Task: estimate the r2SCAN meta-GGA result for Ag3BrI2 in Cm.
Answer: unit-cell edge length a 7.884 angstrom, cell parameter along the b axis 13.77 angstrom and c-axis length 4.596 angstrom

Task: estimate the DFT (PBEsol) result for YScSi(100) in I4/mmm (film 4.2 angstroms in thickness).
Answer: surface energy σ 1.31 J m⁻²

Task: estimate the HSE06 hybrid DFT result for a Zr dopant on a Ti site (13-fold site) in Ti4In2C in I41/amd (1 in every 16 substituted).
Answer: density of states within about 0.4 eV of the Fermi energy 0.547 states/eV per atom

Task: estimate the vdW-DF2 result for Ba4AgZn in P4/mmm.
Answer: density of states within about 0.4 eV of the Fermi energy 1.082 states/eV per atom

Task: estimate the HSE06 hybrid DFT result for TiTa5Ni2 in P-4m2.
Answer: K0 206 GPa

Task: estimate the r2SCAN meta-GGA result for In5Ga3P4As4 in R3m.
Answer: unit-cell edge length a 4.129 angstrom and c-axis length 81.21 angstrom

Task: estimate the PET-OMAD-S (machine-learned potential) result for CaLa2Pd2 in P4/mbm.
Answer: V/N 26.2 Å³ per atom

Task: estimate the HSE06 hybrid DFT result for a Se dopant on an Al site (4-fold site) in brownmillerite-type Ca2Al2O5 (1 in every 8 substituted).
Answer: theoretical widest gap in the density of states around EF 1.974 eV, theoretical energy of the lowest unoccupied state relative to the highest occupied state 1.974 eV, net spin magnetisation per cell 1 μ_B and largest single-site spin moment (m_max) 0.231 μ_B

Q: What does r2SCAN meta-GGA give for a Cr dopant on a Fe site in FeCo3Ni in R3m (1 in every 7 substituted) (remark: doubtful)?
A: The substitutional energy is 0.66 eV.

Q: What does HSE06 hybrid DFT give for EuZnSbF(100) in P4/nmm (film 8.5 angstroms in thickness)?
A: The net magnetization is 1.75 μB per atom.

Task: estimate the r2SCAN meta-GGA result for a (010) thin film of IrRhAl4 (ca. 7 Å thick, in the ordered crystal's own setting, outermost Al sites occupied by Co).
Answer: net magnetization 0.76 μB per atom

Task: estimate the DFT-LDA result for a Tl dopant on a Sn site in LiScPdSn in F-43m (1 in every 8 substituted) (remark: doubtful: it includes the strain energy of another functional's geometry).
Answer: substitutional energy 1.11 eV